Simulation summary

Q: What does DFT-PBEsol give for TaTi3Si3Ge (Pm)?
A: The mean distance from the Ta site to its 7 nearest neighbours is 2.656 Å.